With LDA, we obtain for the potassium indium oxide KInO₂ in R-3m a calculated E_g of 2.15 eV. With PBEsol, we obtain for InAl5Sb6 in C222 a V/N of 30.0 Å³ per atom. Calculations on ordered Cs₀.₅Rb₀.₅PF₄ in C2 with TASK yield an electron band mass of 1.93 m₀. With r2SCAN+D4, we obtain for the strontium cadmium oxide SrCdO₂ in P3₁21 a formation energy from the elements of -2.04 eV atom⁻¹. With evGW@r2SCAN, we obtain for the bismuth gallium oxide BiGaO₃ in R3c a calculated E_g of 4.46 eV. With TASK, we obtain for the iron zinc tin oxide FeZnSn₂O₆ in R3 a net magnetization of 0.41 Bohr magnetons per atom. Calculations on CaMgZn₂Al₂ intermetallic in P-3m1 (on the lattice of BaMgZn2Al2) with MS2 yield a calculated E_g of 0.00 eV. Measurements on HfGe2 (Cmcm) find a resistivity of 58.7 μΩ cm. With r2SCAN, we obtain for the hafnium germanide HfGe₂ in Fddd an electron-phonon resistivity at 300 K of 14.6 μΩ·cm. With LDA, we obtain for Mg₂Cu₃S₄Te in R3m (+3% uniaxial strain along [0001]) a V/N of 20.4 Å³ per atom. Calculations on Pt₂NiGa intermetallic in P4/mmm with PBEsol yield a bulk modulus of 229 GPa. With PET-MAD-S 1.6 (machine-learned potential), we obtain for the cesium potassium bismuth fluoride CsK₂BiF₆ in R3 a V/N of 21.8 Å³ per atom. Calculations on the magnesium vanadium oxide MgVO₃ in Cmcm (-2% uniaxial strain along [001]) with AM05 yield a calculated E_g of 0.63 eV. With PBEsol, we obtain for FrRbK₂OBr₂ in I4mm (on the lattice of FrRbK2OI2) a calculated direct gap E_g,dir of 1.073 eV. With PBEsol, we obtain for LaScCS in R3m a V/N of 18.5 Å³ per atom. Calculations on Zr6N in P-31m with PBEsol yield an electron-phonon resistivity at 300 K of 95.6 μΩ·cm. When AlN (P63mc) is measured, the thermal conductivity is 285 W/(m K) (hexagonal), the thermal conductivity is 180 W/(m K) (wurtzite, ceramic) and the thermal conductivity is 170 W/(m K) (packaging ceramic). With r2SCAN, we obtain for wurtzite AlN in P6₃mc a lowest ω_opt(Γ) (< 0 if imaginary) of 249.8 cm-1, an average lattice thermal conductivity at 300 K of 342.9 W/(m K), a lattice thermal conductivity perpendicular to the c axis at 300 K of 355.8 W/(m K), a c-axis component of the lattice thermal conductivity tensor at 300 K of 317.2 W/(m K) and an isotopically pure lattice thermal conductivity κ_pure at 300 K, averaged over x, y and z of 343.3 W/(m K). Calculations on V₂AlZn₅ intermetallic in C222 with PBEsol yield a V/N of 14.2 Å³ per atom. With mBEEF, we obtain for Nb₂Mn₃Sn intermetallic in R-3m (on the lattice of Nb2Mn3Ge) a density of electronic states g(E) within roughly 0.2 eV on either side of the Fermi level of 0.906 states/eV per atom, a near-E_F spin polarization of -19.55 % and a largest on-site spin moment of 2.070 μB. Calculations on the rubidium scandium chloride RbSc₂Cl₇ in Cmmm (-3% biaxial strain in the (001) plane) with PBEsol yield a lowest ω_opt(Γ) (< 0 if imaginary) of -28.11 cm-1, a direction-averaged optical dielectric constant of 3.893 and a static refractive index n(0) averaged over directions of 1.973. Calculations on La3O4Br in P4/mmm with rMS-RPBEl yield a formation energy from the elements of -3.18 eV atom⁻¹. With HSE06, we obtain for ScZn2NiB in P4/mmm a formation energy from the elements of -0.04 eV atom⁻¹. With r2SCAN+D3(BJ)-ATM, we obtain for the strontium calcium fluoride Sr₂CaF₆ in Immm a max. Γ phonon freq. (computed cell) of 355.3 cm-1. With v2-sregTM, we obtain for OsHCl₆ in C2/m (at 2 GPa) a largest on-site spin moment of 1.763 μB. With PBEsol, we obtain for CdHg₅S₄Te₂ in P3m1 (+1% uniaxial strain along [11-20]) (remark: without LO-TO splitting) a highest Γ-point phonon frequency of 270 cm-1.